Relaxed structures from a DFT study of these cases:
- a Ga vacancy with added 2 H near the interface of Al2O3 on As-terminated In0.5Ga0.5As(001)
- a Ga vacancy near the interface of Al2O3 on As-terminated In0.5Ga0.5As(001)

They can include metastable forms and reference structures, such as a clean host or a free molecule. Learned potentials proposed many of the starting structures, and made any amorphous part.

A periodic cell (Al58As56Ga23H6In24O81, net moment 1 μB), relaxed in r2SCAN:
248
Lattice="11.849 0 0 0 11.7451 0 -0.5169 -0.4714 31.2563" pbc="T T T"
As 0.943 0.738 0.232
As 7.947 2.069 0.237
As 4.144 4.707 0.202
As 8.13 7.738 0.262
As 10.667 4.843 0.405
H 5.251 5.735 0.385
As 0.689 6.51 0.491
As 3.487 9.36 0.641
As 9.617 9.7 0.634
In -0.025 2.764 1.565
In 5.813 8.724 1.555
Ga 2.669 11.476 1.607
Ga 8.539 0.008 1.739
In 5.739 2.951 1.682
Ga 2.642 5.721 1.898
Ga 9.026 5.945 1.867
In 11.712 8.618 1.881
As 4.129 1.313 3.014
As 10.102 1.389 3.104
As 7.409 4.421 3.115
As 4.209 7.192 3.179
As 7.276 10.178 3.209
As 1.442 4.125 3.297
As 1.416 10.137 3.306
As 10.161 7.294 3.517
In 5.688 -0.067 4.638
Ga 8.715 2.833 4.574
Ga 2.877 2.738 4.673
In 5.743 5.727 4.697
Ga 2.833 8.639 4.669
In 11.609 11.629 4.667
In 11.751 5.656 4.777
Ga 8.678 8.762 4.769
As 1.444 1.312 6.117
As 7.354 1.369 6.086
As 10.056 4.231 6.149
As 4.16 10.15 6.123
As 4.199 4.212 6.171
As 1.481 7.195 6.176
As 7.321 7.234 6.168
As 10.063 10.192 6.208
Ga 8.7 -0.076 7.617
In 11.696 2.782 7.604
Ga 2.822 5.708 7.608
Ga 8.72 5.752 7.594
In 5.753 8.717 7.643
In 11.691 8.67 7.625
Ga 2.793 11.591 7.581
In 5.803 2.786 7.654
As 4.183 1.271 9.061
As 10.085 1.344 9.089
As 1.434 4.269 9.071
As 7.388 4.3 9.094
As 4.151 7.206 9.062
As 10.075 7.207 9.095
As 1.417 10.186 9.075
As 7.366 10.188 9.097
Ga 2.778 2.727 10.466
In 5.782 5.796 10.528
Ga 2.789 8.689 10.5
In -0.17 -0.106 10.588
In 5.79 -0.122 10.618
Ga 8.768 2.84 10.56
In 11.662 5.697 10.58
Ga 8.724 8.714 10.574
As 4.316 4.077 11.862
As 1.337 7.318 11.915
As 1.397 1.418 12.029
As 7.403 1.406 12.042
As 7.331 7.249 12.035
As 4.192 10.078 11.988
As 10.125 4.208 12.102
As 10.102 10.168 12.063
H 3.352 4.901 12.681
Ga 2.806 -0.138 13.315
Ga 8.687 5.723 13.425
Ga 8.798 -0.005 13.526
In 5.822 2.786 13.634
In -0.18 8.655 13.574
In 5.773 8.695 13.601
In -0.057 2.884 13.734
H 3.088 6.679 14.012
As 4.099 1.256 14.849
As 1.417 10.293 14.841
As 10.001 7.107 14.926
As 7.433 10.284 14.916
As 4.045 7.243 15.039
As 7.319 4.431 15.073
As 10.154 1.375 15.16
As 1.545 4.312 15.214
Ga 8.776 8.754 16.335
In 5.626 -0.197 16.387
Ga 2.794 8.936 16.36
Ga 2.644 2.487 16.482
Ga 8.708 2.942 16.493
In -0.266 5.685 16.509
In 5.476 5.641 16.63
In -0.117 -0.223 16.66
As 0.723 7.954 17.526
As 6.534 7.95 17.505
H 8.431 0.328 17.735
As 7.323 1.364 17.771
As 4.521 3.425 17.79
As 2.123 0.495 17.85
As 10.617 9.452 17.947
As 4.648 9.637 17.911
As 9.958 4.515 18.267
H 1.074 7.721 18.982
Al 2.979 3.951 19.454
O 9.591 -0.247 19.749
O 1.38 4.665 19.756
O 6.854 5.888 19.825
Al -0.192 3.743 19.866
Al 6.897 7.837 19.903
O -0.016 1.956 19.971
Al 8.608 5.7 19.98
Al 1.56 1.05 20.114
Al 7.457 1.74 20.199
O 6.927 9.609 20.178
O 4.503 0.371 20.327
O 8.749 7.477 20.406
Al 10.39 1.044 20.508
O 9.124 2.327 20.532
Al 8.314 10.663 20.519
O 3.798 5.169 20.559
Al 5.6 10.82 20.599
Al 4.492 1.992 20.742
O 2.717 2.507 20.685
O 6.102 2.806 20.71
O 7.107 0.161 20.946
Al 5.455 5.746 20.882
Al 2.107 5.846 21.043
O 5.435 7.513 21.086
O 1.126 -0.108 21.326
O 2.614 7.523 21.411
O 11.129 3.863 21.596
O 8.723 4.954 21.611
O 0.366 6.391 21.605
Al 9.83 8.241 21.659
O -0.321 8.894 21.854
O 9.111 9.865 21.884
Al 9.324 3.321 22.023
Al 4.127 8.32 22.008
O 4.718 10.036 22.006
O 10.485 0.731 22.288
O 6.224 5.133 22.412
Al 1.063 7.85 22.399
Al 0.638 10.398 22.39
O 4.41 2.665 22.493
Al 6.171 3.331 22.464
O 1.973 4.764 22.501
Al 0.172 4.986 22.632
O 7.785 2.548 22.652
Al 2.698 3.19 22.718
Al 7.912 5.9 22.923
O 9.281 7.158 22.991
O 1.919 9.391 23.045
Al 9.725 10.846 23.221
Al 11.402 1.837 23.341
O 1.226 2.422 23.307
Al 4.785 10.976 23.569
O 5.881 0.742 23.749
O 10.089 2.992 23.681
O 4.093 7.714 23.715
O 11.396 10.722 23.834
O 8.46 0.016 24.014
Al 7.464 1.474 24.017
O 3.522 0.512 24.11
O 1.225 7.286 24.097
O 7.084 7.061 24.227
O 6.106 3.148 24.316
O 11.432 5.164 24.32
Al 4.625 1.94 24.427
O 8.304 4.853 24.386
O 6.124 10 24.363
O 9.049 9.431 24.534
O 3.213 3.292 24.609
Al 8.805 7.71 24.626
Al 2.575 8.558 24.566
Al 5.387 7.181 24.779
O 3.758 9.964 24.847
Al 9.947 4.29 24.902
O -0.041 1.395 25.021
Al 7.704 10.438 24.958
Al 6.672 4.622 25.108
Al 1.52 2.389 25.203
O 5.111 5.476 25.266
Al 0.816 6.059 25.326
Al -0.139 -0.293 25.407
Al 3.012 -0.301 25.666
O 7.893 1.658 25.809
Al 3.599 4.605 25.8
O 2.479 5.894 25.94
O 1.35 10.733 25.942
O 9.567 6.955 25.962
Al 5.308 9.842 25.985
O 0.976 3.689 26.232
O 2.449 1.298 26.279
O 4.933 1.962 26.258
O 5.322 8.083 26.312
O 2.234 8.429 26.326
O 9.854 3.448 26.45
O 10.309 0.025 26.488
Al 9.523 1.656 26.599
O 7.098 10.248 26.595
Al 6.548 2.32 26.761
O 6.815 4.084 26.754
O 0.298 6.689 26.911
O 4.407 11.106 26.875
Al 10.59 7.533 27.241
O 11.145 9.233 27.267
Al 1.138 9.544 27.346
O 3.508 3.845 27.445
Al 3.497 2.025 27.53
Al 2.149 6.97 27.476
Al 1.101 3.648 27.972
Al 5.209 7.609 28.045
Al 10.618 10.805 27.993
O 3.837 6.517 28.25
Al 9.69 3.697 28.3
Al 6.756 4.835 28.349
Al 7.681 10.009 28.258
O 9.376 1.921 28.372
O 6.893 2.01 28.427
O 6.591 6.571 28.426
O 8.397 8.456 28.374
O 0.457 11.115 28.382
O 1.845 2.121 28.612
Al 4.746 11.209 28.641
O 11.351 4.095 28.679
O 1.686 5.279 28.7
O 1.772 8.431 28.667
O 9.042 11.102 28.723
O 8.463 4.9 28.765
O 10.34 6.748 28.836
O 4.703 9.148 28.779
O 4.446 1.328 28.899
Al 3.617 4.879 28.97
O 6.539 11.164 29.013
Al 8.439 6.849 29.095
Al 7.997 0.797 29.205
O 5.421 4.085 29.213
O 2.97 11.025 29.178
Al 1.549 0.449 29.345
Al -0.084 5.724 29.343
Al 3.06 9.263 29.584
Al 5.664 2.343 29.699
H 9.526 9.421 30.461

A periodic cell (Al58As56Ga23H6In24O81, charge +1), relaxed in r2SCAN:
248
Lattice="11.849 0 0 0 11.7451 0 -0.5169 -0.4714 31.2563" pbc="T T T"
As 0.95 0.75 0.233
As 7.959 2.08 0.238
As 4.152 4.721 0.2
As 8.138 7.751 0.261
As 10.675 4.86 0.404
H 5.258 5.751 0.377
As 0.697 6.525 0.477
As 3.5 9.374 0.641
As 9.623 9.714 0.628
In 5.829 8.741 1.543
In -0.014 2.781 1.557
Ga 2.682 11.491 1.599
Ga 8.546 0.024 1.729
In 5.749 2.967 1.668
Ga 2.647 5.739 1.885
Ga 9.035 5.962 1.864
In 11.725 8.635 1.86
As 4.142 1.332 3.005
As 10.112 1.406 3.095
As 7.417 4.434 3.108
As 4.214 7.208 3.166
As 7.288 10.195 3.204
As 1.452 4.146 3.291
As 1.424 10.149 3.295
As 10.177 7.318 3.506
In 5.7 -0.047 4.623
Ga 8.727 2.852 4.559
In 11.619 11.645 4.646
Ga 2.891 2.758 4.654
In 5.747 5.742 4.676
Ga 2.845 8.654 4.65
In 11.76 5.679 4.761
Ga 8.694 8.784 4.753
As 1.459 1.333 6.093
As 7.368 1.387 6.078
As 10.068 4.254 6.137
As 7.328 7.251 6.139
As 4.168 10.168 6.107
As 4.215 4.223 6.168
As 1.496 7.212 6.167
As 10.076 10.215 6.2
Ga 2.806 11.618 7.548
Ga 8.713 -0.054 7.601
In 5.832 2.808 7.645
In 11.711 2.798 7.572
Ga 2.829 5.714 7.587
Ga 8.723 5.781 7.56
In 5.767 8.735 7.605
In 11.72 8.707 7.6
As 4.202 1.281 9.048
As 4.168 7.221 9.034
As 10.096 7.227 9.048
As 10.105 1.37 9.074
As 1.458 4.259 9.064
As 7.416 4.329 9.091
As 1.44 10.241 9.061
As 7.369 10.2 9.079
Ga 2.81 8.726 10.419
Ga 2.809 2.725 10.462
Ga 8.792 2.853 10.544
In 11.636 5.681 10.498
In 5.764 5.792 10.501
Ga 8.766 8.74 10.512
In -0.157 -0.061 10.584
In 5.808 -0.102 10.602
As 1.257 7.411 11.784
As 4.346 4.059 11.856
As 7.43 1.425 12.033
As 7.402 7.197 11.976
As 4.158 10.092 12.005
As 10.091 10.218 12.039
As 1.439 1.428 12.059
As 10.15 4.237 12.105
H 3.425 4.897 12.708
H 2.182 6.633 12.691
In 6.144 9.024 13.29
Ga 2.78 -0.153 13.411
Ga 8.905 0.11 13.505
Ga 8.685 5.682 13.474
In 11.62 8.704 13.515
In 5.857 2.788 13.617
In 0.075 3.03 13.7
As 4.119 1.28 14.858
As 9.995 7.133 14.893
As 1.442 10.146 14.866
As 7.521 10.435 14.96
As 7.279 4.427 15.107
As 3.179 6.282 15.069
As 10.286 1.486 15.164
As 1.538 4.421 15.582
Ga 2.688 8.493 16.265
Ga 8.724 8.73 16.295
In 5.539 11.493 16.422
Ga 8.677 2.909 16.496
Ga 2.809 2.437 16.628
In 5.281 5.594 16.585
In -0.099 11.475 16.632
In 11.419 5.829 16.683
As 6.489 7.859 17.408
H 8.433 0.248 17.697
As 0.59 8.028 17.66
As 4.549 9.421 17.71
As 7.325 1.282 17.78
As 2.111 0.45 17.854
As 4.637 3.351 17.933
As 10.485 9.513 17.945
As 9.9 4.457 18.3
H 0.909 7.787 19.119
Al 2.982 3.94 19.473
O 9.588 -0.213 19.747
O 1.382 4.664 19.741
O 6.829 5.91 19.812
Al -0.189 3.745 19.876
Al 6.864 7.851 19.852
O -0.009 1.961 19.964
Al 8.576 5.709 19.987
Al 1.554 1.046 20.117
O 6.902 9.641 20.1
Al 7.489 1.719 20.221
O 4.569 0.364 20.267
O 8.73 7.492 20.379
Al 10.402 1.055 20.524
O 9.141 2.34 20.538
Al 8.332 10.65 20.493
O 3.791 5.18 20.553
Al 4.513 1.994 20.685
O 2.713 2.48 20.667
O 6.138 2.786 20.709
Al 5.659 10.859 20.691
Al 5.441 5.769 20.885
O 7.158 0.151 21.012
Al 2.106 5.85 21.044
O 5.42 7.543 21.061
O 1.116 -0.123 21.312
O 2.611 7.528 21.408
O 11.127 3.875 21.595
O 8.709 4.961 21.606
O 0.37 6.388 21.603
Al 9.823 8.234 21.649
O -0.326 8.888 21.849
O 9.106 9.857 21.868
Al 9.324 3.334 22.031
Al 4.117 8.334 22.011
O 4.728 10.052 22.024
O 10.49 0.733 22.294
O 6.214 5.139 22.4
Al 1.061 7.849 22.402
Al 0.632 10.394 22.392
O 4.412 2.662 22.458
Al 6.17 3.329 22.455
O 1.975 4.752 22.489
Al 0.178 4.985 22.638
O 7.791 2.555 22.658
Al 2.705 3.18 22.722
Al 7.899 5.904 22.925
O 9.275 7.156 22.978
O 1.921 9.391 23.042
Al 9.716 10.832 23.221
O 1.226 2.418 23.307
Al 11.399 1.838 23.353
Al 4.782 10.98 23.597
O 5.881 0.744 23.745
O 10.094 3.003 23.683
O 4.096 7.72 23.711
O 11.391 10.717 23.832
O 8.461 0.014 24.015
Al 7.466 1.473 24.015
O 3.523 0.515 24.116
O 1.227 7.283 24.097
O 7.082 7.071 24.217
O 6.098 3.152 24.306
O 11.434 5.169 24.321
Al 4.629 1.941 24.43
O 8.298 4.857 24.384
O 6.124 10.005 24.376
O 9.046 9.432 24.52
O 3.221 3.291 24.6
Al 8.806 7.71 24.618
Al 2.574 8.558 24.569
Al 5.388 7.184 24.779
Al 9.945 4.3 24.905
O 3.756 9.965 24.854
O -0.042 1.395 25.029
Al 7.707 10.441 24.967
Al 6.669 4.615 25.11
Al 1.521 2.388 25.205
O 5.114 5.478 25.262
Al 0.82 6.054 25.331
Al -0.143 -0.297 25.408
Al 3.01 -0.299 25.674
O 7.893 1.66 25.807
Al 3.603 4.607 25.796
O 2.487 5.899 25.938
O 1.348 10.736 25.943
O 9.573 6.956 25.951
Al 5.311 9.842 25.998
O 0.983 3.698 26.226
O 2.451 1.302 26.281
O 4.937 1.962 26.257
O 5.324 8.082 26.314
O 2.232 8.431 26.327
O 9.854 3.451 26.448
O 10.304 0.022 26.486
Al 9.525 1.658 26.597
O 7.103 10.249 26.603
Al 6.551 2.317 26.765
O 6.816 4.081 26.755
O 0.302 6.687 26.916
O 4.409 11.11 26.879
Al 10.592 7.534 27.236
O 11.145 9.234 27.264
Al 1.137 9.546 27.349
O 3.515 3.847 27.441
Al 3.5 2.028 27.531
Al 2.155 6.974 27.475
Al 1.104 3.65 27.969
Al 5.213 7.609 28.047
Al 10.618 10.806 27.993
Al 9.693 3.699 28.298
Al 6.759 4.835 28.349
O 3.84 6.52 28.251
Al 7.683 10.01 28.267
O 9.38 1.922 28.37
O 6.898 2.01 28.429
O 6.595 6.57 28.428
O 8.399 8.457 28.375
O 0.457 11.116 28.384
O 1.849 2.125 28.611
Al 4.749 11.213 28.645
O 11.354 4.098 28.676
O 1.692 5.277 28.698
O 1.774 8.432 28.668
O 9.046 11.103 28.728
O 8.466 4.899 28.767
O 10.339 6.749 28.83
O 4.707 9.15 28.777
O 4.449 1.331 28.901
Al 3.619 4.881 28.966
O 6.542 11.168 29.021
Al 8.442 6.849 29.09
Al 8.003 0.799 29.205
O 5.424 4.086 29.213
O 2.971 11.028 29.178
Al 1.551 0.452 29.342
Al -0.079 5.73 29.328
Al 3.064 9.266 29.58
Al 5.668 2.345 29.697
H 9.523 9.435 30.453

A periodic cell (Al58As56Ga23H6In24O81, charge +1), relaxed in r2SCAN:
248
Lattice="11.849 0 0 0 11.7451 0 -0.5169 -0.4714 31.2563" pbc="T T T"
As 7.97 2.052 0.242
As 4.178 4.711 0.227
As 0.963 0.725 0.253
As 8.168 7.747 0.275
As 10.733 4.883 0.433
H 5.29 5.739 0.379
As 0.757 6.547 0.524
As 9.661 9.707 0.64
As 3.525 9.361 0.652
In 0.025 2.776 1.566
In 5.862 8.74 1.553
Ga 2.713 11.482 1.614
In 5.789 2.96 1.7
Ga 8.583 0.012 1.754
Ga 2.702 5.735 1.932
Ga 9.075 5.966 1.884
In 11.757 8.647 1.903
As 4.176 1.322 3.025
As 10.155 1.402 3.11
As 7.469 4.434 3.125
As 4.285 7.209 3.196
As 7.329 10.177 3.225
As 1.494 4.126 3.309
As 1.474 10.156 3.326
As 10.215 7.31 3.534
In 5.741 -0.058 4.639
Ga 8.777 2.849 4.58
Ga 2.934 2.746 4.688
In 5.835 5.759 4.718
Ga 2.898 8.65 4.669
In 11.67 11.656 4.678
In -0.036 5.669 4.78
Ga 8.74 8.776 4.789
As 1.506 1.32 6.149
As 7.417 1.378 6.079
As 4.225 10.148 6.13
As 4.259 4.248 6.163
As 10.13 4.245 6.162
As 1.546 7.211 6.173
As 7.429 7.238 6.221
As 10.135 10.204 6.219
Ga 8.765 -0.061 7.605
In -0.085 2.81 7.622
In 5.869 2.816 7.616
Ga 2.896 5.743 7.605
In -0.085 8.68 7.627
In 5.825 8.726 7.648
Ga 2.848 11.563 7.59
Ga 8.856 5.765 7.655
As 4.245 1.285 9.001
As 10.152 1.352 9.085
As 1.523 4.304 9.084
As 7.459 4.308 9.08
As 4.215 7.231 9.08
As 1.478 10.159 9.122
As 7.454 10.192 9.09
As 10.266 7.203 9.199
Ga 2.847 2.709 10.415
In 5.875 -0.061 10.539
Ga 8.846 2.864 10.525
In 5.851 5.795 10.505
In -0.12 -0.101 10.588
Ga 2.9 8.719 10.556
Ga 8.825 8.725 10.556
In 0.066 5.721 10.747
As 4.396 4.027 11.802
As 4.241 10.224 11.931
As 7.471 1.425 11.999
As 1.419 1.472 12.004
As 7.385 7.29 11.984
As 10.171 4.263 12.079
As 10.186 10.147 12.079
As 1.782 7.272 12.284
H 3.403 4.787 12.639
Ga 2.791 -0.092 13.289
Ga 8.702 5.758 13.375
Ga 8.785 -0.04 13.463
In 5.699 8.685 13.458
In 5.875 2.771 13.584
In -0.099 8.628 13.588
In -0.082 2.906 13.701
As 3.72 6.971 14.187
As 4.136 1.244 14.809
As 7.361 10.255 14.831
As 1.34 10.4 14.831
As 10.014 7.114 14.904
As 7.266 4.519 15.004
As 10.009 1.482 15.07
H 3.032 7.992 15.082
As 1.497 4.298 15.224
Ga 8.684 8.733 16.231
In 5.69 -0.156 16.365
Ga 2.672 2.458 16.371
In 5.237 5.698 16.366
In 11.42 -0.182 16.511
Ga 8.638 3.064 16.487
In -0.239 5.778 16.538
Ga 2.432 9.915 16.987
As 6.358 7.932 17.412
As 0.606 8.168 17.634
H 8.439 0.452 17.724
As 4.464 3.526 17.659
As 1.826 0.488 17.769
As 7.302 1.458 17.767
As 10.385 9.52 17.9
As 4.703 9.732 17.974
As 9.977 4.553 18.264
H 0.765 7.889 19.118
Al 2.981 3.947 19.415
O 1.377 4.658 19.748
O 9.555 -0.207 19.751
O 6.842 5.869 19.779
Al -0.193 3.743 19.874
Al 6.867 7.799 19.855
O -0.016 1.953 19.951
Al 8.598 5.686 19.976
Al 1.552 1.021 20.101
O 6.933 9.565 20.118
Al 7.419 1.732 20.217
O 4.425 0.307 20.332
O 8.729 7.462 20.376
Al 10.371 1.068 20.506
O 9.093 2.342 20.524
O 2.735 2.438 20.461
O 3.789 5.141 20.54
Al 8.294 10.646 20.482
Al 5.556 10.758 20.529
O 6.011 2.75 20.718
Al 4.422 1.906 20.818
Al 5.444 5.72 20.849
O 7.054 0.124 20.884
Al 2.102 5.826 21.033
O 5.419 7.487 21.049
O 1.122 -0.129 21.31
O 2.606 7.502 21.397
O 11.121 3.846 21.604
O 8.701 4.947 21.608
O 0.354 6.376 21.59
Al 9.804 8.229 21.642
O -0.339 8.878 21.831
O 9.095 9.86 21.855
Al 9.297 3.316 22.027
Al 4.123 8.288 22
O 4.722 9.997 21.992
O 10.481 0.751 22.281
O 6.198 5.112 22.383
Al 1.052 7.838 22.381
Al 0.623 10.382 22.378
O 4.314 2.661 22.504
Al 6.118 3.313 22.462
O 1.959 4.774 22.513
O 7.745 2.535 22.627
Al 0.149 4.989 22.636
Al 2.691 3.268 22.927
Al 7.882 5.89 22.921
O 9.261 7.145 22.974
O 1.905 9.377 23.032
Al 9.704 10.83 23.203
Al 11.381 1.849 23.354
O 1.215 2.435 23.364
Al 4.773 10.953 23.554
O 5.859 0.743 23.712
O 10.057 2.995 23.687
O 4.082 7.688 23.707
O 11.376 10.708 23.811
O 8.444 0.005 23.995
Al 7.446 1.461 24.003
O 3.514 0.491 24.126
O 1.211 7.276 24.081
O 7.067 7.059 24.207
O 6.066 3.138 24.305
O 11.419 5.154 24.326
O 8.271 4.841 24.385
O 6.115 10.006 24.364
Al 4.617 1.904 24.465
O 9.038 9.421 24.51
Al 8.795 7.698 24.615
Al 2.561 8.543 24.559
O 3.215 3.292 24.685
Al 5.377 7.166 24.778
O 3.748 9.939 24.838
Al 9.922 4.296 24.913
O -0.083 1.366 25.03
Al 7.7 10.428 24.957
Al 6.651 4.592 25.123
Al 1.466 2.344 25.272
O 5.103 5.466 25.285
Al 0.79 6.078 25.325
Al -0.169 -0.333 25.399
Al 3 -0.334 25.674
O 7.875 1.643 25.796
Al 3.599 4.611 25.862
O 2.444 5.867 25.948
O 9.561 6.935 25.946
O 1.329 10.708 25.93
Al 5.304 9.824 25.984
O 2.441 1.264 26.302
O 4.931 1.931 26.277
O 0.937 3.643 26.282
O 5.317 8.066 26.311
O 2.221 8.405 26.321
O 9.831 3.436 26.449
O 10.28 -0.011 26.48
Al 9.514 1.635 26.588
O 7.1 10.223 26.592
Al 6.545 2.289 26.783
O 6.801 4.054 26.766
O 0.277 6.687 26.908
O 4.398 11.077 26.877
Al 10.563 7.516 27.253
O 11.132 9.215 27.266
Al 1.124 9.521 27.345
O 3.503 3.822 27.478
Al 2.119 6.949 27.487
Al 3.485 2 27.559
Al 1.08 3.623 28.015
Al 5.194 7.583 28.045
Al 10.61 10.786 27.994
O 3.822 6.487 28.242
Al 9.676 3.67 28.298
Al 7.685 9.974 28.256
O 9.37 1.891 28.36
O 6.893 1.977 28.442
Al 6.747 4.814 28.363
O 6.579 6.55 28.44
O 8.414 8.42 28.351
O 0.449 11.099 28.38
O 1.845 2.097 28.637
Al 4.742 11.177 28.646
O 11.329 4.061 28.713
O 1.664 5.257 28.725
O 1.763 8.413 28.668
O 9.039 11.07 28.733
O 8.454 4.872 28.778
O 10.334 6.718 28.849
O 4.694 9.121 28.779
O 4.448 1.298 28.914
Al 3.604 4.862 28.999
O 6.539 11.128 29.013
Al 8.438 6.826 29.109
Al 7.994 0.761 29.211
O 5.42 4.056 29.227
O 2.962 10.999 29.177
Al 1.544 0.42 29.356
Al -0.115 5.685 29.401
Al 3.053 9.24 29.587
Al 5.664 2.315 29.714
H 9.577 9.42 30.467

A periodic cell (Al58As56Ga23H6In24O81, charge +1), relaxed in r2SCAN:
248
Lattice="11.849 0 0 0 11.7451 0 -0.5169 -0.4714 31.2563" pbc="T T T"
As 0.954 0.716 0.246
As 7.953 2.056 0.238
As 4.146 4.702 0.199
As 8.153 7.728 0.262
As 10.661 4.828 0.405
H 5.244 5.737 0.389
As 0.681 6.493 0.468
As 9.633 9.694 0.632
As 3.523 9.393 0.671
In 5.867 8.741 1.532
In -0.025 2.751 1.571
Ga 8.547 0.002 1.731
In 5.744 2.95 1.657
Ga 2.672 11.496 1.664
Ga 2.626 5.704 1.877
Ga 9.036 5.934 1.879
In 11.727 8.606 1.867
As 4.145 1.326 3.025
As 10.094 1.393 3.106
As 7.402 4.421 3.109
As 4.185 7.218 3.13
As 7.289 10.183 3.221
As 1.441 4.116 3.297
As 1.404 10.134 3.32
As 10.171 7.297 3.516
In 5.689 -0.07 4.646
Ga 8.711 2.838 4.583
Ga 2.879 2.738 4.683
In 5.747 5.75 4.673
Ga 2.829 8.635 4.679
In 11.602 11.64 4.674
In 11.756 5.656 4.777
Ga 8.689 8.764 4.774
As 1.444 1.314 6.122
As 7.351 1.372 6.088
As 10.054 4.238 6.144
As 4.154 10.153 6.123
As 4.204 4.236 6.151
As 1.484 7.19 6.182
As 7.312 7.24 6.161
As 10.062 10.201 6.214
Ga 8.7 -0.073 7.631
In 11.7 2.794 7.61
Ga 2.828 5.707 7.625
Ga 8.72 5.753 7.602
In 11.694 8.674 7.63
Ga 2.788 11.583 7.599
In 5.807 2.8 7.652
In 5.746 8.718 7.651
As 4.172 1.294 9.049
As 10.083 1.359 9.084
As 1.42 4.289 9.076
As 7.382 4.31 9.092
As 4.136 7.223 9.068
As 10.065 7.223 9.089
As 1.411 10.181 9.088
As 7.352 10.198 9.096
Ga 2.77 2.742 10.475
In 5.777 5.812 10.531
In -0.17 -0.098 10.594
In 5.778 -0.113 10.622
Ga 8.767 2.848 10.57
In -0.165 5.758 10.608
Ga 2.735 8.648 10.555
Ga 8.718 8.723 10.584
As 4.316 4.088 11.857
As 1.388 1.432 12.028
As 7.398 1.411 12.034
As 1.421 7.218 12.02
As 7.32 7.266 12.037
As 4.169 10.087 11.973
As 10.12 4.24 12.082
As 10.091 10.188 12.057
H 3.361 4.917 12.681
Ga 2.796 -0.135 13.321
Ga 8.686 5.738 13.432
Ga 8.794 0.006 13.535
In -0.156 8.637 13.519
In 5.827 2.799 13.633
In 5.763 8.719 13.604
In -0.069 2.907 13.727
H 3.093 6.707 13.973
As 4.101 1.265 14.832
As 1.393 10.299 14.824
As 9.999 7.142 14.909
As 7.424 10.3 14.915
As 4.031 7.263 15.024
As 7.315 4.447 15.067
As 10.145 1.397 15.154
As 1.532 4.33 15.208
Ga 8.77 8.77 16.334
In 5.62 -0.18 16.395
Ga 2.786 8.954 16.352
Ga 2.665 2.499 16.468
Ga 8.704 2.963 16.5
In 11.573 5.713 16.505
In -0.129 -0.216 16.647
In 5.471 5.671 16.618
As 0.716 7.976 17.52
As 6.531 7.966 17.503
H 8.415 0.342 17.729
As 2.109 0.515 17.832
As 7.314 1.385 17.77
As 4.518 3.461 17.767
As 10.608 9.47 17.947
As 4.641 9.648 17.908
As 9.962 4.521 18.26
H 1.07 7.741 18.975
Al 2.985 3.951 19.455
O 9.581 -0.242 19.741
O 1.383 4.663 19.756
O 6.851 5.891 19.819
Al -0.188 3.742 19.865
Al 6.894 7.838 19.904
O -0.015 1.954 19.965
Al 8.605 5.703 19.978
Al 1.562 1.049 20.11
Al 7.451 1.745 20.203
O 6.922 9.61 20.176
O 4.491 0.36 20.322
O 8.747 7.478 20.401
Al 10.387 1.045 20.501
O 9.122 2.331 20.523
Al 8.309 10.665 20.516
O 3.8 5.164 20.563
Al 5.595 10.815 20.6
O 2.723 2.502 20.673
O 6.084 2.801 20.71
Al 4.485 1.972 20.767
O 7.1 0.162 20.941
Al 5.454 5.744 20.881
Al 2.107 5.842 21.047
O 5.434 7.512 21.086
O 1.131 -0.115 21.316
O 2.613 7.518 21.415
O 11.129 3.861 21.593
O 8.721 4.953 21.605
O 0.365 6.387 21.608
Al 9.829 8.24 21.656
O -0.321 8.89 21.852
O 9.111 9.865 21.877
Al 9.323 3.32 22.017
Al 4.125 8.315 22.012
O 4.716 10.031 22.008
O 10.485 0.73 22.28
O 6.224 5.13 22.411
Al 1.061 7.845 22.404
Al 0.642 10.394 22.384
O 4.404 2.655 22.505
Al 6.167 3.329 22.465
O 1.971 4.759 22.505
O 7.781 2.545 22.642
Al 0.17 4.982 22.633
Al 2.696 3.191 22.736
Al 7.912 5.897 22.921
O 9.279 7.156 22.986
O 1.919 9.386 23.048
Al 9.728 10.844 23.214
Al 11.399 1.832 23.339
O 1.226 2.412 23.312
Al 4.785 10.968 23.571
O 5.882 0.736 23.746
O 10.087 2.988 23.676
O 4.092 7.709 23.719
O 11.399 10.723 23.827
O 8.463 0.012 24.008
Al 7.466 1.469 24.01
O 3.524 0.503 24.116
O 1.22 7.283 24.106
O 7.085 7.055 24.23
O 6.107 3.142 24.317
O 11.434 5.156 24.324
Al 4.626 1.93 24.428
O 8.304 4.848 24.384
O 6.124 9.994 24.365
O 9.052 9.429 24.532
O 3.212 3.285 24.616
Al 8.807 7.708 24.622
Al 2.574 8.552 24.568
Al 5.389 7.177 24.78
Al 9.946 4.284 24.898
O 3.759 9.956 24.852
O -0.05 1.392 25.025
Al 7.706 10.435 24.954
Al 6.673 4.619 25.106
Al 1.516 2.379 25.208
O 5.111 5.472 25.269
Al 0.814 6.052 25.332
Al -0.138 -0.3 25.403
Al 3.011 -0.311 25.669
O 7.9 1.652 25.803
Al 3.601 4.599 25.801
O 2.478 5.886 25.945
O 1.347 10.725 25.947
O 9.572 6.952 25.958
Al 5.31 9.837 25.985
O 0.977 3.677 26.241
O 2.447 1.288 26.283
O 4.937 1.946 26.258
O 5.327 8.079 26.317
O 2.235 8.421 26.333
O 9.857 3.443 26.446
O 10.314 0.013 26.49
Al 9.533 1.648 26.589
O 7.101 10.25 26.594
Al 6.554 2.312 26.752
O 6.817 4.076 26.753
O 0.3 6.673 26.931
O 4.401 11.089 26.887
Al 10.59 7.53 27.238
O 11.15 9.225 27.273
O 3.517 3.832 27.445
Al 1.141 9.534 27.351
Al 3.503 2.013 27.526
Al 2.16 6.961 27.475
Al 1.104 3.63 27.979
Al 5.217 7.598 28.046
Al 10.625 10.799 27.994
Al 9.694 3.689 28.29
Al 6.76 4.821 28.348
O 3.844 6.507 28.252
Al 7.684 10.005 28.255
O 9.381 1.912 28.366
O 6.898 2.002 28.421
O 6.597 6.558 28.432
O 8.393 8.45 28.375
O 0.464 11.103 28.395
O 1.851 2.107 28.623
Al 4.75 11.197 28.648
O 11.353 4.09 28.682
O 1.697 5.263 28.701
O 1.778 8.416 28.677
O 9.049 11.093 28.727
O 8.467 4.888 28.766
O 10.335 6.744 28.832
O 4.71 9.13 28.797
O 4.448 1.315 28.901
Al 3.623 4.867 28.963
O 6.545 11.158 29.017
Al 8.44 6.838 29.08
Al 8.006 0.791 29.193
O 5.426 4.074 29.218
O 2.98 11.007 29.208
Al -0.071 5.73 29.302
Al 1.56 0.435 29.352
Al 3.069 9.242 29.588
Al 5.668 2.33 29.687
H 9.522 9.421 30.454
